First-principles data

compound; system; method; length of its Ge-Ge bond to the surface (before the kick) [Å]; mean length of its Ge-Si bonds to the surface (before the kick) [Å]; Ge-H bond length within the group (before the kick) [Å]; net Bader charge on the group before the kick [e]
(100) face of Si0.5Ge0.5 with a dimer reconstruction of 2×1 periodicity and one chemisorbed hydrogen per dimer atom; recoil ejection of GeH from the surface, kick along the outward normal to the group GeH as a whole, which has 1 Ge-Ge and 2 Ge-Si bonds to the surface and whose Ge lies 1.46 Å below the highest atom, 1.22 nm² cell at 0 K; r²SCAN; 2.45; 2.43; 1.54; -0.17